Calculated properties

## tungsten molybdenum oxide (W₂MoO₉) (space group Cmmm)
PET-OMAD-S (machine-learned potential) results
incompressibility: 173 GPa

## Mg₂Cd₂Se₃Te (space group P3m1)
GGA-PBE results
me*: 0.12 m_0